DFT results

Compound  System  Theory  Remark  Result
free-standing HfO2 slab (parent phase: polar orthorhombic Pca21, orientation: (111), cation layers: 5)  polar c axis, coverage of 4 HF per 45 Å² on each face  r²SCAN+rVV10  not checked against measurements  layer-resolved ECoN, cation layer 1 from the positive (P+) polar surface 6.6; layer-resolved ECoN, cation layer 2 from the positive (P+) polar surface 6.7; layer-resolved ECoN, cation layer 3 from the positive (P+) polar surface 6.7; layer-resolved ECoN, cation layer 4 from the positive (P+) polar surface 6.6; layer-resolved ECoN, cation layer 5 from the positive (P+) polar surface 6.6
a free-standing (-101) film of 6 cation layers cut from monoclinic (P21/c) ZrO2  bare  r²SCAN+rVV10  not checked against measurements  layer-resolved ECoN averaged over both slab faces, cation layer 1 from the surface 4.8; layer-resolved ECoN averaged over both slab faces, cation layer 2 from the surface 6.8; layer-resolved ECoN averaged over both slab faces, cation layer 3 from the surface 7.0
a free-standing (100) film of 6 cation layers cut from antipolar orthorhombic (Pbca) Hf0.5Zr0.5O2  indexed on a 10.0 × 5.2 × 5.1 Å cell, Hf and Zr in alternate planes, with 2 × (O replaced by 2 F) on each face per 27 Å² cell  r²SCAN+rVV10  not checked against measurements  layer-resolved ECoN averaged over both slab faces, cation layer 1 from the surface 6.7; layer-resolved ECoN averaged over both slab faces, cation layer 2 from the surface 6.5; layer-resolved ECoN averaged over both slab faces, cation layer 3 from the surface 6.8